Formula	Space group	System	Functional	Remark	Density of states within about 0.2 eV of the Fermi level [states/eV per atom]
HfTaNbC₃	Imm2	(010) facet, 9.0 Å thick	r2SCAN+rVV10	-	0.226
α-WSi₂	-	(001) facet, 11.7 Å thick	GGA-PBE	-	0.496
TaSnSe4	P2/m	-	LDA (VWN)	-	0.438
CaPd₂As₂	I4/mmm	(100) facet, 8.6 Å thick	WC	doubtful	0.456
TaGe₂	-	(0001) slab, roughly 11 Å in thickness, outermost Ge sites occupied by As	GGA-PBEsol	-	0.318
Ti₃CN₂	P-3m1	(10-10) facet, 5.2 Å thick	GGA-PBEsol	-	0.490
WRuO₄	Cmmm	-	GGA-PBE	-	0.453
PdNiSi₂	Pmn2₁	(100) facet, 5.1 Å thick	r²SCAN	doubtful	0.349
WGeSi	I4mm	(100) surface, 8.1 Å film	LDA	-	0.547
TiWRu₂	P4/mmm	(110) facet, 6.3 Å thick	GGA-PBE	-	0.756
Pd3Ag	I4/mmm	(100) surface, 5.8 Å film	r²SCAN	-	1.073
β-Co	-	(111) facet, 4.0 Å thick	GGA-PBEsol	doubtful	2.836